DFT results

In(101)–Sr-ended orthorhombic perovskite-structured SrHfO3(101) interface by r²SCAN+rVV10 (remark: this method failed a lab check: a work of adhesion's change between two substrates) → work of interfacial separation per unit area 0.770 J/m2, work of adhesion W_ad (at most 2γ_metal) 0.770 J/m2, contact angle θ 60.7 degrees
hexagonal Ta2GaC(0001)/tetragonal CuAl2(110) by r²SCAN+rVV10 → interface separation energy 3.84 J/m2, closest atomic contact across the interface 2.65 Å, work function of Ta2GaC minus that of CuAl2 0.528 eV
Y0.6Hf0.4O1.7 on a GaN substrate by r²SCAN with hybrid band edges (remark: a learned potential made the glass; this method failed a lab check: barrier for electrons) → conduction-band offset ΔE_c (barrier for electrons) 1.70 eV
rhombohedral V3Mo3Ge2 (R32) by r²SCAN+rVV10 → magnetization M 0.0 μB/atom
orthorhombic Te2SO7(110)/rhombohedral KLuS2(10-14) by r²SCAN+rVV10 → interface separation energy 0.735 J/m2, closest atomic contact across the interface 2.16 Å, interfacial dipole energy 0.855 eV
monoclinic YTaO4(001) with an α-Al(110) overlayer, fit 4 by r²SCAN+rVV10 with HSE06 band edges (remark: this method failed a lab check: a barrier's change between two metals on one substrate) → n-type Schottky barrier height 0.583 eV, p-type Schottky barrier height 5.05 eV
monoclinic PrCuS2(001) with an α-Ta(110) overlayer by r²SCAN+rVV10 with HSE06 band edges (remark: this method failed a lab check: a barrier's change between two metals on one substrate; 4f levels left out) → n-type Schottky barrier height 0.892 eV, p-type Schottky barrier height 1.16 eV
I4/mmm Hf3Te2(001) on P-3m1 HfS2(0001) by r²SCAN+rVV10 → closest atomic contact across the interface 3.45 Å, interfacial dipole energy -1.09 eV
hexagonal NbSe2(0001)/body-centered cubic Mo(110) by r²SCAN+rVV10 → interface separation energy 2.23 J/m2, closest atomic contact across the interface 2.54 Å, work function of NbSe2 minus that of Mo 1.06 eV
Ia-3 Tm2O3(110) on R-3c InF3(10-14) by r²SCAN+rVV10 → interface separation energy 2.76 J/m2, closest atomic contact across the interface 2.07 Å, interfacial dipole energy -2.74 eV
tetragonal TiAl3(001)/cubic SnF3(100) by r²SCAN+rVV10 → closest atomic contact across the interface 1.88 Å, interfacial dipole energy -0.852 eV
monoclinic Al2O3(100)/tetragonal Si3Ge(210) [diamond structure (310)] by r²SCAN+rVV10 → interface separation energy 0.543 J/m2, closest atomic contact across the interface 1.79 Å, interfacial dipole energy -1.10 eV
cubic PbSe(111)/orthorhombic PdP2O6(210) by r²SCAN+rVV10 with HSE06 band edges → barrier height for holes going from PbSe to PdP2O6 1.67 eV, barrier height for electrons going from PdP2O6 to PbSe -1.97 eV
Pm-3m ScAl3(100) on P42/mnm MgF2(100) by r²SCAN+rVV10 with HSE06 band edges (remark: this method failed a lab check: a barrier's change between two metals on one substrate) → n-type Schottky barrier height 1.87 eV, p-type Schottky barrier height 7.77 eV
tetragonal NbAs(101)/orthorhombic SrCaSn(101) by r²SCAN+rVV10 (remark: this method failed a lab check: work of separation) → interface separation energy 1.91 J/m2
IrGe deposited on In2AsP(001) by r2SCAN → interface energy 0.846 J/m2